First-principles data

## hydrogen-terminated AlN(0001) surface, reaction GaH(g) → GaH* (adsorption of a growth species), 0.75 ML H coverage, 1.00 nm² surface cell
HSE06-D3(BJ)//r²SCAN+rVV10 results
remark: not checked against measurements
energy change on adsorption ΔE: -2.97 eV

## OH-terminated α-cristobalite SiO2(101) bearing 4.9 single Si–OH groups per square nanometer, C atom (bonded to H, 2 C and La; one of 12 alike) of intact adsorbed La(iPrCp)3, surface coverage 0.61 nm⁻²
HSE06 ΔSCF on r²SCAN+rVV10 geometries results
remark: not checked against measurements; less sure, as electrons probably drifted into a level that the hole pulls down
core-level C 1s binding-energy shift (relative to C bonded to H, 2 C and La in gaseous La(iPrCp)3, a mean over 12 such atoms): -0.40 eV

## a single Ag adatom on Re(0001)
r²SCAN+rVV10 results
remark: this method missed its lab check on metal adatoms
adsorption energy relative to the free atom (negative = bound): -3.061 eV

## uncovered (110) face of molybdenum, loss peak (mostly the C-H stretch of CH3 bonded to C; the higher in wavenumber of 2 such) in the infrared difference spectrum (after less before, reacting groups only, field normal to the surface, 20 cm-1 line width) of the step Et* → CH2=CH2* + H* (earlier: Et is adsorbed alone), A_cell = 1.1 nm²
r²SCAN+rVV10 results
remark: not checked against measurements; the product may have lower forms
decrease in IR intensity per cell (single-line equivalent, matched by peak height): 6.9 km/mol

## polar orthorhombic hafnia [Pca21], Sr–Ta complex (SrHf–TaHf), charge -2, spin 1/2, about C1 symmetry, nucleus: Hf with 7 O at 1.95 to 2.28 Å, 3.96 Å from the atom with the most spin
DFT-HSE06 results
remark: the electron may be partly the host's own
∫(ρ↑ − ρ↓) dV over the atom's Voronoi cell: 0.005 electrons
d-projected spin magnetization within the atom's PAW sphere: 0.005 electrons

## amorphous Ga-Zn-O with Ga:Zn = 2:1, Ga atom (neighbours O at 1.85, 1.86, 1.90 and 1.92 Å; nearest metal Ga at 2.87 Å; 1.82 Å from the defect) at an O vacancy (charge +2; the missing O was bonded to 2 Ga and 1 Zn; nearest metals Ga at 1.8 Å, Zn at 2.3 Å, Ga at 2.4 Å, Ga at 3.1 Å and Ga at 3.1 Å)
r²SCAN ΔSCF results
remark: not checked against measurements; a learned potential made the glass; without the cell's charged background, about 0.2 eV higher per unit of positive charge
Ga 2p binding energy relative to the average for gallium in the defect-free film: 0.88 eV

## Ta72Ti18N10 (amorphous), quenched from the melt
DFT-PBEsol results
remark: a learned potential made the glass
dens.: 14.1 g/cm^3

## bulk solid phase of CoO [Fm-3m], etch reaction CoO(s) + 2 HCl(g) + 2 PMe3(g) → CoCl2(PMe3)2(g) + H2O(g)
RPBE//r²SCAN+rVV10 results
remark: only r2SCAN+rVV10 has a lab check's verdict; another spin state is close in energy
total reaction energy per atom removed: -2.60 eV

## EI fragmentation Cr(C2H4)(CO)5 + e⁻ → [CO]⁺ + Cr(C2H4)(CO)4 + 2e⁻ (gas phase)
B2GP-PLYP-D3(BJ)//ωB97X-D3(BJ) results
remark: not checked against measurements
thermochemical reaction threshold ΔE(0 K): 15.64 eV

## reaction Al(hfac)Cl2* → Al(hfac)Cl* + Cl* on Al/Cu-terminated θ-CuAl2(101), hfac: hexafluoroacetylacetonate
optB88-vdW//rev-vdW-DF2 results
remark: this method puts whole depositions too far uphill; the surface itself rearranges
ΔE of reaction with adsorbates at infinite separation: -0.44 eV

## Mo(110)/a-SiO2/Mo(110) stack with 1.8 extra O atoms per nm², interstitial C (0.3 Å outside the electrode's outer plane; nearest its centre are C at 0.0 Å, Mo at 2.0 Å and Mo at 2.0 Å) in a stack
PBEsol on r²SCAN geometries results
remark: atoms' shifts narrowly missed their lab check; one small model of the interface; the stack has a lower, rebuilt form
defect-induced Mo 3d XPS binding energy shift in the initial-state approximation for the one atom of the lower-valued of 2 types located 3.9 Å from the center of the defect: -0.10 eV
mean initial-state Mo 3d core-level shift (CLS) in binding energy due to the defect for 2 atoms at 3.9 Å from its centre (higher in value of 2 inequivalent sets there): 0.01 eV

## Ta-O bond breaking by H2O, with assistance from NH3, in the water-solvated TaO(OH)2-OTaO(OH)2 cluster model of Ta2O5, with 3 extra water molecules treated explicitly, 1 mol L⁻¹ etchant, via hydrolysis
ωB97M-V/SMD//B3LYP-D4 results
remark: this method missed its lab check; rough, as its top isn't a saddle; the metal has fewer neighbors than in many solids, so may react far more easily than its film; the metal may hold too few waters; ωB97M-V's barriers on metals are below measured ones; forms with a further bridge, which can be much lower, were left out
in vacuo electronic energy contribution to the free energy of activation at 25 °C: 177.3 kJ/mol
ΔΔG‡_solv (continuum model, 25 °C): -114.8 kJ/mol
ZPE part of the Gibbs barrier (25 °C): 0.8 kJ/mol
thermal enthalpy term in the activation free energy at 25 °C: -2.9 kJ/mol

## 4H-SiC [P63mc], interstitial Mo, 4H polytype, charge +1, spin 1/2, about C3v symmetry, nucleus: Si with 4 C at 1.83 to 1.88 Å, 3.99 Å from the atom with the most spin, mean of 3 alike
DFT-HSE06 results
remark: the isotropic part lacks core polarization
A_iso(²⁹Si): 4.18 MHz
anisotropic part b of the silicon-29 hyperfine interaction (where A∥ = a + 2b): -0.28 MHz

## bixbyite indium(III) oxide [Ia-3], Mg–Mg complex (MgIn–MgIn), q = -1, S = 1/2, 6-fold and 6-fold coordinated In sites with mean O–In distances of 2.18 and 2.19 Å, approximate C1 symmetry
DFT-HSE06 results
remark: this charge is never the stable one
total indium spin population: -0.01 electrons
total magnesium spin population: -0.01 electrons
total oxygen spin population: 1.02 electrons

## rupture of the In–O linkage in [In(OH)3-OSi(OH)3]⁻, a cluster model of indium silicate, on reaction with HF2⁻ under aqueous conditions, 3 addl. explicit H2O, 1 M etchant, alt. path (not lowest found), ligand association at the metal first
r²SCAN-D4/SMD//B3LYP-D4 results
remark: this method missed its lab check; continuum solvation is poor at so high a charge; the metal has fewer neighbors than in many solids, so may react far more easily than its film; the metal may hold too few waters; ωB97M-V's barriers on metals are below measured ones; forms with a further bridge, which can be much lower, were left out
ΔG‡(25 °C, largest rise from reactants or any earlier minimum): 22.9 kJ/mol

## HfZrO4 [Pc], La on Hf's site next to a vacancy of O, polar orthorhombic phase, Hf and Zr in alternate (001) planes, charge 0, spin 1/2, on the O site with 2 Hf and 1 Zr at a mean 2.11 Å, about C1 symmetry, nucleus: La with 7 O at 2.30 to 2.82 Å, part of the defect, 3.7 Å from the atom with the most spin
DD-PBE0 on HSE06 geometries results
∫(ρ↑ − ρ↓) dV over the atom's Voronoi cell: 0.193 electrons